r2SCAN on r2SCAN+rVV10 geometries predicts that fluorine-doped 2H-MoSe₂ (P63/mmc) at a doping concentration of 2.0×10²¹ cm⁻³ (6.25% of Se sites) (layered bulk, q = 0 dopants in a periodic supercell, cell fixed at the host r2SCAN+rVV10 lattice, dopant site m, spin-orbit coupling not included) (remark: not checked against measurements; another form is close in energy, and other methods may prefer it) has a share of the conduction band edge on F of 2.3 % and a spin splitting of the conduction band edge (minority minus majority) of 0.044 eV.